Crystal	Space group	Functional	Remark	Heat of formation [eV per atom]
Cu2ZnSiSe2Te2	C2, #5	PET-OMat-S (machine-learned potential)	-	-0.28
NbPdAl	I4mm, #107	DFT (PBEsol)	-	-0.59
MoTi3CN	Amm2, #38	SOGGA	-	-0.93
VWC	P31m, #157	PET-OMAD-S (machine-learned potential)	-	-0.35
Ag3Al5	Cmm2, #35	DFT (PBEsol)	-	-0.05
AuMnS2	R-3m, #166	SevenNet-l3i5 (machine-learned potential)	-	-0.47
ZrSi2C3	Imm2, #44	vdW-DF2	doubtful: it includes the strain energy of another functional's geometry	-0.13
Cu2ZnSiSeSTe2	Cm, #8	DFT (PBEsol)	-	-0.27